Relaxed structures from a DFT study of these cases:
- diethylzinc adsorbed on a full inhibitor layer of (dimethylamino)trimethylsilane (bound by SiMe3(NMe2) + H* → SiC3H9* + C2H7N; 2.7 per nm²) on amorphous Al2O3 with 7.2 OH per nm²
- the reaction O-H* + ZnEt2 → O-ZnEt* + C2H6 (ZnEt2 = diethylzinc) at a full inhibitor layer of (dimethylamino)trimethylsilane (bound by SiMe3(NMe2) + H* → SiC3H9* + C2H7N; 2.7 per nm²) on amorphous Al2O3 with 7.2 OH per nm²
- the reaction O-[C3H9Si]* + ZnEt2 → O-ZnEt* + [C3H9Si]Et (ZnEt2 = diethylzinc) at a full inhibitor layer of (dimethylamino)trimethylsilane (bound by SiMe3(NMe2) + H* → SiC3H9* + C2H7N; 2.7 per nm²) on amorphous Al2O3 with 7.2 OH per nm²
- diethylzinc adsorbed on a full inhibitor layer of (dimethylamino)trimethylsilane (bound by SiMe3(NMe2) + H* → SiC3H9* + C2H7N; 2.7 per nm²), less one molecule per cell, on amorphous Al2O3 with 7.2 OH per nm²
- the reaction O-H* + ZnEt2 → O-ZnEt* + C2H6 (ZnEt2 = diethylzinc) at a full inhibitor layer of (dimethylamino)trimethylsilane (bound by SiMe3(NMe2) + H* → SiC3H9* + C2H7N; 2.7 per nm²), less one molecule per cell, on amorphous Al2O3 with 7.2 OH per nm²
- the reaction O-[C3H9Si]* + ZnEt2 → O-ZnEt* + [C3H9Si]Et (ZnEt2 = diethylzinc) at a full inhibitor layer of (dimethylamino)trimethylsilane (bound by SiMe3(NMe2) + H* → SiC3H9* + C2H7N; 2.7 per nm²), less one molecule per cell, on amorphous Al2O3 with 7.2 OH per nm²

They can include metastable forms and reference structures, such as a clean host or a free molecule. Learned potentials proposed many of the starting structures, and made any amorphous part.

A slab (Al36C11H42O61Si3Zn), relaxed in r2SCAN+rVV10 with the first 52 atoms held:
154
Lattice="10.3634 0 0 -0.0736 10.699 0 0 0 30" pbc="T T F"
H 0.559 4.656 6
H 9.607 0.713 6.199
H 5.632 10.403 6.731
O 0.467 5.129 6.829
O 9.748 10.666 6.761
H 9.216 6.821 7.071
O 5.081 10.394 7.52
H 5.85 3.325 7.611
H 1.074 0.032 7.696
O 8.667 6.339 7.703
O 9.895 2.857 7.856
O 7.309 9.059 7.923
O 7.394 1.112 8.008
O 5.21 2.731 8.013
O 2.407 3.369 8.13
Al 9.449 4.684 8.081
Al 1.776 5.05 8.104
O 2.843 6.349 8.106
Al 8.641 10.293 8.097
O 1.708 0.529 8.281
Al 1.059 2.227 8.485
Al 5.694 1.061 8.626
O 7.882 4.029 8.639
O 9.609 8.793 8.656
Al 8.473 2.212 8.85
Al 5.698 9.097 8.78
Al 8.071 7.672 8.858
O 3.776 9.044 9.201
Al 3.864 3.176 9.336
O 0.419 4.942 9.326
O 9.387 0.712 9.424
Al 3.141 7.388 9.432
O 4.031 1.361 9.509
O 6.329 7.542 9.528
Al 2.936 10.63 9.5
O 5.972 10.427 9.972
Al 6.879 4.149 10.114
O 0.801 2.328 10.245
O 5.134 4.168 10.174
Al 10.305 8.272 10.16
O 1.593 7.613 10.329
O 9.011 7.104 10.36
O 7.605 2.534 10.503
O 2.728 4.054 10.619
Al 0.226 0.58 10.739
O 4.096 6.629 10.674
Al 0.954 4.024 10.781
O 1.936 10.629 10.955
O 7.274 5.504 11.122
Al 5.875 6.843 11.183
O 9.971 9.604 11.252
Al 4.009 4.947 11.604
Al 5.87 10.121 11.642
Al 8.893 5.919 11.697
O 10.061 4.535 11.954
Al 8.001 1.806 12.091
Al 2.001 7.29 12.08
O 9.725 1.308 12.21
O 6.361 8.457 12.197
O 4.377 10.545 12.511
O 6.869 0.546 12.585
O 2.478 5.662 12.557
O 5.234 5.969 12.613
O 0.289 7.442 12.668
Al 2.543 10.395 12.699
O 4.498 3.592 12.793
Al 10.089 9.142 12.9
O 2.752 8.532 13.088
O 7.604 3.098 13.193
O 2.279 1.441 13.301
O 8.618 5.915 13.495
O 0.888 10.224 13.537
Al 0.353 1.2 13.735
Al 3.498 2.547 13.773
Al 6.004 3.337 13.817
Al 9.683 4.326 13.828
Al 7.073 8.54 13.877
O 8.82 8.593 13.947
Al 5.354 0.238 14.051
Al 2.251 5.421 14.286
Al 5.139 6.163 14.313
O 0.183 2.858 14.415
Al 9.948 7.04 14.423
O 5.04 1.914 14.495
O 0.542 5.507 14.513
O 2.568 3.733 14.747
H 1.618 3.354 14.805
O 6.501 7.158 14.779
O 6.605 10.003 14.816
O 6.022 4.731 14.923
O 3.502 6.563 14.875
O 3.834 10.022 14.918
O 9.403 0.78 14.955
Al 2.842 8.343 14.973
Al 7.638 5.629 15.079
O 0.999 8.006 15.201
O 8.62 4.15 15.344
Al 9.143 2.467 15.733
Al 7.978 10.691 15.796
O 8.855 6.747 15.909
H 3.755 10.257 15.855
H 2.001 1.58 16.164
H 0.914 8.073 16.163
H 8.532 7.586 16.289
O 7.639 1.598 16.463
O 2.971 8.487 16.741
H 0.784 5.147 16.754
O 8.328 9.407 16.926
H 3.276 2.334 17.134
C 2.288 1.868 17.18
H 6.072 7.781 17.24
O 9.886 2.588 17.356
H 2.421 4.985 17.432
H 5.098 6.311 17.466
C 1.359 4.797 17.613
H 2.372 0.942 17.746
H 0.925 9.666 17.826
C 5.345 7.29 17.892
Si 1.002 2.998 17.962
H 4.888 10.606 18.021
Si 3.805 8.331 18.128
Zn 7.922 2.219 18.207
H 9.927 6.924 18.246
H 0.14 0.431 18.28
Si 8.925 9.21 18.448
H 1.062 5.401 18.471
C 0.203 10.08 18.537
H 8.237 6.837 18.722
C 4.32 10.022 18.754
H 5.822 7.112 18.86
C 9.16 7.406 18.85
H 3.452 10.611 19.054
H 2.847 6.442 19.441
H 1.733 7.809 19.433
H 7.32 0.102 19.478
H 6.863 4.833 19.528
C 2.787 7.531 19.483
H 0.648 10.026 19.534
H 4.952 9.917 19.638
C 1.004 2.771 19.814
C 7.768 9.883 19.754
H 8.576 4.715 19.883
H 9.454 7.321 19.901
C 7.522 2.804 19.996
H 7.003 9.14 19.991
H 0.805 1.744 20.123
H 1.98 3.057 20.22
C 7.595 4.323 20.16
H 6.533 2.433 20.282
H 0.257 3.417 20.281
H 3.165 7.841 20.461
H 8.236 2.313 20.665
H 8.321 10.088 20.675
H 7.402 4.633 21.192

A slab (Al36C13H48O61Si3Zn), relaxed in r2SCAN+rVV10 with the first 52 atoms held:
162
Lattice="10.3634 0 0 -0.0736 10.699 0 0 0 30" pbc="T T F"
H 0.559 4.656 6
H 9.607 0.713 6.199
H 5.632 10.403 6.731
O 0.467 5.129 6.829
O 9.748 10.666 6.761
H 9.216 6.821 7.071
O 5.081 10.394 7.52
H 5.85 3.325 7.611
H 1.074 0.032 7.696
O 8.667 6.339 7.703
O 9.895 2.857 7.856
O 7.309 9.059 7.923
O 7.394 1.112 8.008
O 5.21 2.731 8.013
O 2.407 3.369 8.13
Al 9.449 4.684 8.081
Al 1.776 5.05 8.104
O 2.843 6.349 8.106
Al 8.641 10.293 8.097
O 1.708 0.529 8.281
Al 1.059 2.227 8.485
Al 5.694 1.061 8.626
O 7.882 4.029 8.639
O 9.609 8.793 8.656
Al 8.473 2.212 8.85
Al 5.698 9.097 8.78
Al 8.071 7.672 8.858
O 3.776 9.044 9.201
Al 3.864 3.176 9.336
O 0.419 4.942 9.326
O 9.387 0.712 9.424
Al 3.141 7.388 9.432
O 4.031 1.361 9.509
O 6.329 7.542 9.528
Al 2.936 10.63 9.5
O 5.972 10.427 9.972
Al 6.879 4.149 10.114
O 0.801 2.328 10.245
O 5.134 4.168 10.174
Al 10.305 8.272 10.16
O 1.593 7.613 10.329
O 9.011 7.104 10.36
O 7.605 2.534 10.503
O 2.728 4.054 10.619
Al 0.226 0.58 10.739
O 4.096 6.629 10.674
Al 0.954 4.024 10.781
O 1.936 10.629 10.955
O 7.274 5.504 11.122
Al 5.875 6.843 11.183
O 9.971 9.604 11.252
Al 4.009 4.947 11.604
Al 5.88 10.125 11.643
Al 8.89 5.925 11.701
O 10.063 4.548 11.954
Al 8.011 1.815 12.091
Al 1.994 7.278 12.081
O 9.731 1.306 12.219
O 6.366 8.454 12.198
O 4.382 10.552 12.498
O 6.876 0.558 12.58
O 2.473 5.649 12.562
O 5.241 5.968 12.61
O 0.287 7.446 12.677
Al 2.549 10.4 12.693
O 4.489 3.601 12.809
Al 10.094 9.147 12.902
O 2.756 8.526 13.068
O 7.613 3.123 13.17
O 2.292 1.443 13.304
O 8.622 5.939 13.502
O 0.894 10.231 13.533
Al 0.375 1.216 13.745
Al 3.504 2.547 13.798
Al 6.017 3.338 13.802
Al 9.691 4.339 13.826
Al 7.071 8.525 13.877
Al 5.352 0.236 14.046
O 8.822 8.62 13.963
Al 2.252 5.382 14.293
Al 5.149 6.14 14.307
O 0.212 2.885 14.389
Al 9.964 7.052 14.442
O 5.06 1.918 14.499
O 0.551 5.517 14.533
H 1.615 3.329 14.849
O 2.575 3.704 14.808
O 6.49 7.156 14.804
O 6.62 10.001 14.792
O 6.042 4.722 14.92
O 3.508 6.518 14.867
Al 2.847 8.352 14.936
O 3.854 10.033 14.888
O 9.455 0.83 15.008
Al 7.649 5.635 15.088
O 1.003 8.031 15.201
O 8.643 4.172 15.342
Al 8.024 10.669 15.724
Al 9.244 2.533 15.804
O 8.856 6.772 15.927
H 3.851 10.089 15.861
H 0.927 8.146 16.161
O 7.622 1.637 16.281
H 8.539 7.623 16.288
O 3.107 8.47 16.676
O 8.359 9.464 16.91
H 6.997 1.887 16.963
H 1.019 5.515 17.001
H 5.146 1.071 17.067
H 2.108 10.587 17.144
H 2.32 1.658 17.273
O 10.069 2.687 17.312
Zn 3.939 7.109 17.45
H 5.233 10.036 17.397
H 2.23 4.384 17.637
C 2.236 0.727 17.843
H 4.596 4.751 17.786
C 5.221 0.322 17.864
C 1.338 4.963 17.89
H 8.497 5.407 17.918
H 5.99 5.794 17.917
H 10.237 7.37 18.101
C 4.948 5.686 18.237
H 0.798 8.882 18.236
H 6.142 0.497 18.424
H 1.282 0.775 18.368
Si 10.324 3.817 18.451
Si 8.704 9.265 18.508
C -0.052 8.321 18.636
H 1.608 5.685 18.667
H 9.418 0.951 18.763
C 8.762 4.794 18.78
H 7.279 7.258 18.862
Si 3.709 0.486 18.968
H 7.926 4.122 18.998
H 6.369 8.741 19.16
C 7.341 8.259 19.291
C 8.913 0.206 19.382
H 3.991 2.907 19.449
H 3.182 8.817 19.385
H 8.877 5.46 19.64
H 7.936 0.612 19.661
H 0.183 8.081 19.677
C 4.876 5.614 19.763
C 4.013 1.991 20.045
H 1.244 2.322 19.998
C 3.421 9.66 20.047
C 0.456 3.068 20.093
H 3.857 5.42 20.107
H 5.508 4.813 20.16
H 5.205 6.545 20.227
H 9.485 0.097 20.308
H 7.51 8.14 20.366
H 4.996 1.931 20.521
H 4.376 9.415 20.527
H 9.969 2.595 20.588
H 1.368 10.071 20.653
H 3.273 2.108 20.838
H 0.826 3.857 20.754
C 2.327 9.812 21.108
H 2.181 8.893 21.68
H 2.572 10.603 21.821

A slab (Al36C8H34O61Si2Zn), relaxed in r2SCAN+rVV10 with the first 52 atoms held:
142
Lattice="10.3634 0 0 -0.0736 10.699 0 0 0 30" pbc="T T F"
H 0.559 4.656 6
H 9.607 0.713 6.199
H 5.632 10.403 6.731
O 0.467 5.129 6.829
O 9.748 10.666 6.761
H 9.216 6.821 7.071
O 5.081 10.394 7.52
H 5.85 3.325 7.611
H 1.074 0.032 7.696
O 8.667 6.339 7.703
O 9.895 2.857 7.856
O 7.309 9.059 7.923
O 7.394 1.112 8.008
O 5.21 2.731 8.013
O 2.407 3.369 8.13
Al 9.449 4.684 8.081
Al 1.776 5.05 8.104
O 2.843 6.349 8.106
Al 8.641 10.293 8.097
O 1.708 0.529 8.281
Al 1.059 2.227 8.485
Al 5.694 1.061 8.626
O 7.882 4.029 8.639
O 9.609 8.793 8.656
Al 8.473 2.212 8.85
Al 5.698 9.097 8.78
Al 8.071 7.672 8.858
O 3.776 9.044 9.201
Al 3.864 3.176 9.336
O 0.419 4.942 9.326
O 9.387 0.712 9.424
Al 3.141 7.388 9.432
O 4.031 1.361 9.509
O 6.329 7.542 9.528
Al 2.936 10.63 9.5
O 5.972 10.427 9.972
Al 6.879 4.149 10.114
O 0.801 2.328 10.245
O 5.134 4.168 10.174
Al 10.305 8.272 10.16
O 1.593 7.613 10.329
O 9.011 7.104 10.36
O 7.605 2.534 10.503
O 2.728 4.054 10.619
Al 0.226 0.58 10.739
O 4.096 6.629 10.674
Al 0.954 4.024 10.781
O 1.936 10.629 10.955
O 7.274 5.504 11.122
Al 5.875 6.843 11.183
O 9.971 9.604 11.252
Al 4.009 4.947 11.604
Al 5.882 10.124 11.644
Al 8.89 5.928 11.706
O 10.064 4.554 11.954
Al 8.012 1.815 12.09
Al 1.991 7.278 12.084
O 9.73 1.308 12.207
O 6.368 8.453 12.2
O 4.383 10.548 12.5
O 6.877 0.558 12.58
O 2.476 5.651 12.565
O 5.24 5.97 12.612
O 0.283 7.444 12.681
Al 2.549 10.397 12.693
O 4.495 3.6 12.805
Al 10.09 9.144 12.903
O 2.752 8.526 13.073
O 7.622 3.123 13.175
O 2.296 1.441 13.297
O 8.621 5.932 13.514
O 0.892 10.231 13.529
Al 0.375 1.217 13.723
Al 3.508 2.545 13.791
Al 6.021 3.337 13.799
Al 9.689 4.34 13.826
Al 7.069 8.52 13.882
Al 5.346 0.235 14.049
O 8.82 8.616 13.971
Al 2.252 5.385 14.296
Al 5.153 6.139 14.31
O 0.212 2.883 14.36
O 5.064 1.919 14.496
O 0.551 5.517 14.537
Al 9.963 7.051 14.458
H 1.619 3.329 14.838
O 2.577 3.704 14.798
O 6.494 7.153 14.813
O 6.612 10 14.796
O 6.049 4.719 14.918
O 3.511 6.522 14.873
Al 2.846 8.358 14.944
O 3.855 10.043 14.898
O 9.43 0.827 14.96
Al 7.655 5.626 15.106
O 1.004 8.035 15.21
O 8.653 4.159 15.363
Al 8.027 10.662 15.707
Al 9.266 2.513 15.779
H 3.85 10.049 15.877
O 8.862 6.76 15.951
H 0.922 8.192 16.163
O 7.638 1.619 16.316
H 8.54 7.609 16.313
O 3.12 8.503 16.681
O 8.366 9.456 16.891
H 7.058 1.892 17.028
H 0.806 5.564 17.077
O 10.225 2.56 17.21
H 2.277 4.603 17.362
Zn 3.999 7.153 17.42
H 4.807 4.83 17.507
C 1.354 4.974 17.817
H 6.114 5.945 17.845
C 5.071 5.715 18.097
H 0.814 9.671 18.149
H 0.38 7.959 18.296
Si 0.288 3.55 18.423
H 8.517 4.783 18.439
Si 8.727 9.383 18.497
H 1.627 5.63 18.65
C 0.171 8.963 18.681
H 8.952 1.13 18.821
H 7.897 7.063 18.841
H 6.616 8.247 19.115
H 2.172 2.163 19.229
C 9.113 4.279 19.207
C 8.409 0.318 19.308
H 7.337 0.536 19.258
C 7.68 8.045 19.267
C 4.96 5.409 19.591
C 1.27 2.581 19.684
H 8.489 3.507 19.665
H 0.48 8.968 19.73
H 5.616 4.582 19.88
H 3.941 5.127 19.866
H 9.349 5.017 19.978
H 0.691 1.748 20.09
H 5.239 6.268 20.204
H 7.853 7.977 20.344
H 8.686 0.309 20.365
H 1.58 3.211 20.521

A slab (Al36C10H40O61Si2Zn), relaxed in r2SCAN+rVV10 with the first 52 atoms held:
150
Lattice="10.3634 0 0 -0.0736 10.699 0 0 0 30" pbc="T T F"
H 0.559 4.656 6
H 9.607 0.713 6.199
H 5.632 10.403 6.731
O 0.467 5.129 6.829
O 9.748 10.666 6.761
H 9.216 6.821 7.071
O 5.081 10.394 7.52
H 5.85 3.325 7.611
H 1.074 0.032 7.696
O 8.667 6.339 7.703
O 9.895 2.857 7.856
O 7.309 9.059 7.923
O 7.394 1.112 8.008
O 5.21 2.731 8.013
O 2.407 3.369 8.13
Al 9.449 4.684 8.081
Al 1.776 5.05 8.104
O 2.843 6.349 8.106
Al 8.641 10.293 8.097
O 1.708 0.529 8.281
Al 1.059 2.227 8.485
Al 5.694 1.061 8.626
O 7.882 4.029 8.639
O 9.609 8.793 8.656
Al 8.473 2.212 8.85
Al 5.698 9.097 8.78
Al 8.071 7.672 8.858
O 3.776 9.044 9.201
Al 3.864 3.176 9.336
O 0.419 4.942 9.326
O 9.387 0.712 9.424
Al 3.141 7.388 9.432
O 4.031 1.361 9.509
O 6.329 7.542 9.528
Al 2.936 10.63 9.5
O 5.972 10.427 9.972
Al 6.879 4.149 10.114
O 0.801 2.328 10.245
O 5.134 4.168 10.174
Al 10.305 8.272 10.16
O 1.593 7.613 10.329
O 9.011 7.104 10.36
O 7.605 2.534 10.503
O 2.728 4.054 10.619
Al 0.226 0.58 10.739
O 4.096 6.629 10.674
Al 0.954 4.024 10.781
O 1.936 10.629 10.955
O 7.274 5.504 11.122
Al 5.875 6.843 11.183
O 9.971 9.604 11.252
Al 4.009 4.947 11.604
Al 5.883 10.115 11.638
Al 8.892 5.928 11.705
O 10.068 4.555 11.956
Al 8.006 1.816 12.093
Al 1.994 7.276 12.078
O 9.727 1.308 12.21
O 6.376 8.453 12.196
O 4.385 10.54 12.496
O 6.871 0.551 12.584
O 2.475 5.649 12.563
O 5.235 5.976 12.619
O 0.286 7.44 12.67
Al 2.551 10.402 12.685
O 4.485 3.606 12.815
Al 10.104 9.143 12.901
O 2.753 8.532 13.063
O 7.601 3.12 13.171
O 2.305 1.44 13.308
O 8.628 5.937 13.512
O 0.896 10.24 13.526
Al 0.375 1.225 13.727
Al 3.507 2.549 13.81
Al 6.012 3.346 13.806
Al 9.706 4.353 13.832
Al 7.083 8.523 13.877
Al 5.379 0.234 14.024
O 8.833 8.62 13.966
Al 2.26 5.393 14.295
Al 5.147 6.156 14.324
O 0.218 2.891 14.362
O 5.065 1.907 14.486
O 0.562 5.536 14.545
Al 9.958 7.057 14.452
O 2.586 3.719 14.814
O 6.503 7.158 14.798
O 6.632 9.999 14.799
H 1.633 3.342 14.874
O 6.038 4.727 14.928
O 3.496 6.557 14.866
Al 2.863 8.347 14.924
O 3.884 9.97 14.906
O 9.448 0.832 14.976
Al 7.651 5.632 15.104
O 0.999 8.068 15.189
O 8.652 4.164 15.348
Al 8.038 10.667 15.722
Al 9.266 2.523 15.786
H 3.922 10.21 15.85
O 8.863 6.764 15.94
H 0.78 8.47 16.04
O 7.649 1.625 16.316
H 8.552 7.598 16.343
H 2.764 0.942 16.593
O 3.077 8.462 16.719
H 5.344 0.726 16.806
O 8.431 9.468 16.903
H 6.99 1.888 16.963
H 3.539 2.395 17.214
O 10.213 2.599 17.224
H 0.689 5.625 17.167
H 2.862 7.643 17.175
C 3.364 1.334 17.423
H 4.72 6.27 17.386
H 6.367 6.844 17.6
C 4.667 0.556 17.653
H 2.097 4.664 17.67
H 0.547 0.411 17.924
H 1.105 9.454 17.9
C 1.127 5.057 17.993
H 8.218 4.866 18.095
C 5.463 6.543 18.142
Zn 4.525 9.327 18.103
H 2.713 1.274 18.294
Si 9.02 9.531 18.45
C 0.418 10.135 18.413
H 5.192 1 18.51
Si -0.012 3.64 18.468
H 9.528 7.106 18.58
H 5.707 5.629 18.695
H 1.301 5.736 18.833
C 8.652 4.291 18.917
H 8.116 1.021 19.083
H 7.974 3.463 19.147
C 4.961 7.673 19.053
C 8.956 7.82 19.176
H 7.935 7.442 19.257
H 0.804 10.255 19.43
C 8.053 0 19.468
H 6.93 10.391 19.465
H 4.061 7.333 19.582
H 1.703 2.431 19.825
H 8.674 4.945 19.792
H 5.698 7.866 19.84
C 0.682 2.785 19.978
H 9.387 7.825 20.182
H 0.068 1.927 20.261
H 8.389 0.02 20.508
H 0.697 3.475 20.826

A slab (Al36C10H40O61Si2Zn), relaxed in r2SCAN+rVV10 with the first 52 atoms held:
150
Lattice="10.3634 0 0 -0.0736 10.699 0 0 0 30" pbc="T T F"
H 0.559 4.656 6
H 9.607 0.713 6.199
H 5.632 10.403 6.731
O 0.467 5.129 6.829
O 9.748 10.666 6.761
H 9.216 6.821 7.071
O 5.081 10.394 7.52
H 5.85 3.325 7.611
H 1.074 0.032 7.696
O 8.667 6.339 7.703
O 9.895 2.857 7.856
O 7.309 9.059 7.923
O 7.394 1.112 8.008
O 5.21 2.731 8.013
O 2.407 3.369 8.13
Al 9.449 4.684 8.081
Al 1.776 5.05 8.104
O 2.843 6.349 8.106
Al 8.641 10.293 8.097
O 1.708 0.529 8.281
Al 1.059 2.227 8.485
Al 5.694 1.061 8.626
O 7.882 4.029 8.639
O 9.609 8.793 8.656
Al 8.473 2.212 8.85
Al 5.698 9.097 8.78
Al 8.071 7.672 8.858
O 3.776 9.044 9.201
Al 3.864 3.176 9.336
O 0.419 4.942 9.326
O 9.387 0.712 9.424
Al 3.141 7.388 9.432
O 4.031 1.361 9.509
O 6.329 7.542 9.528
Al 2.936 10.63 9.5
O 5.972 10.427 9.972
Al 6.879 4.149 10.114
O 0.801 2.328 10.245
O 5.134 4.168 10.174
Al 10.305 8.272 10.16
O 1.593 7.613 10.329
O 9.011 7.104 10.36
O 7.605 2.534 10.503
O 2.728 4.054 10.619
Al 0.226 0.58 10.739
O 4.096 6.629 10.674
Al 0.954 4.024 10.781
O 1.936 10.629 10.955
O 7.274 5.504 11.122
Al 5.875 6.843 11.183
O 9.971 9.604 11.252
Al 4.009 4.947 11.604
Al 5.885 10.116 11.639
Al 8.89 5.926 11.704
O 10.068 4.557 11.956
Al 8.004 1.815 12.093
Al 1.995 7.277 12.08
O 9.725 1.31 12.203
O 6.377 8.452 12.193
O 4.386 10.536 12.495
O 6.876 0.545 12.588
O 2.473 5.648 12.562
O 5.236 5.975 12.618
O 0.291 7.449 12.68
Al 2.55 10.403 12.695
O 4.486 3.608 12.809
Al 10.099 9.149 12.902
O 2.758 8.529 13.067
O 7.598 3.118 13.171
O 2.296 1.448 13.29
O 8.63 5.938 13.511
O 0.891 10.243 13.531
Al 0.368 1.228 13.719
Al 3.501 2.551 13.794
Al 6.009 3.347 13.806
Al 9.707 4.357 13.832
Al 7.078 8.522 13.875
Al 5.361 0.236 14.03
O 8.828 8.624 13.967
Al 2.26 5.389 14.295
Al 5.148 6.152 14.322
O 0.215 2.892 14.359
O 5.058 1.912 14.478
O 0.563 5.537 14.544
Al 9.964 7.062 14.454
O 2.58 3.711 14.806
O 6.503 7.155 14.793
O 6.604 9.989 14.806
O 9.41 0.843 14.945
H 1.622 3.337 14.856
O 6.038 4.726 14.929
O 3.499 6.548 14.862
Al 2.869 8.347 14.925
O 3.805 10.034 14.893
Al 7.652 5.634 15.102
O 1.013 8.068 15.205
O 8.648 4.164 15.348
Al 8.024 10.663 15.713
Al 9.245 2.519 15.774
H 3.778 10.322 15.823
O 8.867 6.764 15.938
H 0.799 8.43 16.075
O 7.621 1.612 16.323
H 8.559 7.6 16.34
O 3.17 8.436 16.705
H 4.89 0.991 16.801
O 8.472 9.471 16.881
H 7.013 1.863 17.022
H 0.79 5.572 17.121
H 3.037 7.591 17.145
O 10.206 2.569 17.202
H 3.275 0.817 17.441
H 2.203 4.566 17.511
H 4.791 6.317 17.528
H 6.405 7.003 17.541
C 4.337 0.655 17.687
H 0.688 0.389 17.776
H 1.219 9.418 17.763
C 1.267 4.977 17.905
Zn 4.512 9.441 18.115
C 5.581 6.687 18.19
H 8.38 4.872 18.261
C 0.554 10.119 18.277
Si 0.128 3.581 18.442
Si 9.148 9.536 18.392
H 9.699 7.12 18.526
H 4.478 2.642 18.631
H 1.515 5.635 18.744
C 4.711 1.593 18.847
H 5.933 5.826 18.77
C 8.865 4.285 19.046
H 8.31 1.033 19.07
H 5.778 1.536 19.085
C 5.1 7.841 19.081
C 9.119 7.827 19.124
H 8.106 7.429 19.216
H 8.181 3.482 19.339
H 0.97 10.244 19.282
C 8.234 0.011 19.449
H 1.876 2.169 19.486
H 7.106 10.42 19.466
H 4.268 7.487 19.705
H 4.184 1.331 19.768
C 0.956 2.648 19.831
H 5.889 8.107 19.792
H 8.987 4.941 19.911
H 9.558 7.845 20.126
H 0.303 1.867 20.229
H 8.591 0.017 20.482
H 1.217 3.318 20.654

A slab (Al36C6H30O61Si2), relaxed in r2SCAN+rVV10 with the first 52 atoms held:
135
Lattice="10.3634 0 0 -0.0736 10.699 0 0 0 27.5" pbc="T T F"
H 0.559 4.656 6
H 9.607 0.713 6.199
H 5.632 10.403 6.731
O 0.467 5.129 6.829
O 9.748 10.666 6.761
H 9.216 6.821 7.071
O 5.081 10.394 7.52
H 5.85 3.325 7.611
H 1.074 0.032 7.696
O 8.667 6.339 7.703
O 9.895 2.857 7.856
O 7.309 9.059 7.923
O 7.394 1.112 8.008
O 5.21 2.731 8.013
O 2.407 3.369 8.13
Al 9.449 4.684 8.081
Al 1.776 5.05 8.104
O 2.843 6.349 8.106
Al 8.641 10.293 8.097
O 1.708 0.529 8.281
Al 1.059 2.227 8.485
Al 5.694 1.061 8.626
O 7.882 4.029 8.639
O 9.609 8.793 8.656
Al 8.473 2.212 8.85
Al 5.698 9.097 8.78
Al 8.071 7.672 8.858
O 3.776 9.044 9.201
Al 3.864 3.176 9.336
O 0.419 4.942 9.326
O 9.387 0.712 9.424
Al 3.141 7.388 9.432
O 4.031 1.361 9.509
O 6.329 7.542 9.528
Al 2.936 10.63 9.5
O 5.972 10.427 9.972
Al 6.879 4.149 10.114
O 0.801 2.328 10.245
O 5.134 4.168 10.174
Al 10.305 8.272 10.16
O 1.593 7.613 10.329
O 9.011 7.104 10.36
O 7.605 2.534 10.503
O 2.728 4.054 10.619
Al 0.226 0.58 10.739
O 4.096 6.629 10.674
Al 0.954 4.024 10.781
O 1.936 10.629 10.955
O 7.274 5.504 11.122
Al 5.875 6.843 11.183
O 9.971 9.604 11.252
Al 4.009 4.947 11.604
Al 5.879 10.123 11.643
Al 8.892 5.928 11.702
O 10.067 4.554 11.955
Al 8.007 1.815 12.092
Al 1.995 7.278 12.082
O 9.729 1.312 12.203
O 6.369 8.454 12.197
O 4.382 10.546 12.506
O 6.875 0.552 12.584
O 2.477 5.65 12.566
O 5.237 5.973 12.618
O 0.286 7.442 12.673
Al 2.548 10.397 12.687
O 4.49 3.601 12.81
Al 10.099 9.143 12.902
O 2.754 8.529 13.071
O 7.604 3.119 13.174
O 2.3 1.442 13.3
O 8.628 5.938 13.507
O 0.894 10.239 13.524
Al 0.379 1.226 13.717
Al 3.506 2.548 13.799
Al 6.013 3.341 13.809
Al 9.706 4.351 13.826
Al 7.075 8.519 13.876
Al 5.359 0.231 14.047
O 8.825 8.621 13.965
Al 2.26 5.392 14.3
Al 5.145 6.152 14.321
O 0.218 2.89 14.36
O 5.059 1.912 14.501
O 0.56 5.529 14.541
Al 9.962 7.055 14.451
O 2.582 3.711 14.808
O 6.502 7.152 14.801
O 6.624 9.994 14.799
O 9.435 0.839 14.949
H 1.625 3.338 14.851
O 6.039 4.725 14.93
O 3.502 6.543 14.875
Al 2.862 8.337 14.94
O 3.886 10 14.917
Al 7.654 5.633 15.09
O 0.999 8.053 15.188
O 8.65 4.164 15.344
Al 8.043 10.658 15.695
Al 9.252 2.518 15.766
O 8.862 6.76 15.938
H 3.917 10.06 15.888
H 0.836 8.374 16.084
O 7.623 1.613 16.29
H 8.555 7.599 16.333
O 3.099 8.554 16.688
O 8.462 9.477 16.881
H 7.03 1.877 16.993
H 0.641 5.601 17.13
O 10.171 2.573 17.223
H 3.052 7.794 17.269
H 2.085 4.679 17.595
H 0.638 0.345 17.923
C 1.113 5.043 17.943
H 1.124 9.365 17.962
H 8.24 4.83 18.196
Si 9.025 9.566 18.432
C 0.449 10.085 18.435
Si 0.018 3.608 18.458
H 9.414 7.129 18.649
H 1.289 5.729 18.777
H 8.276 1.126 18.991
C 8.714 4.27 19.007
H 7.8 7.55 19.221
C 8.842 7.879 19.199
H 8.044 3.455 19.297
H 6.94 10.613 19.295
C 8.084 0.123 19.376
H 0.807 10.218 19.461
H 1.775 2.276 19.603
C 0.822 2.725 19.894
H 8.796 4.944 19.862
H 9.21 7.882 20.228
H 0.184 1.925 20.276
H 8.341 0.127 20.438
H 1.015 3.419 20.716
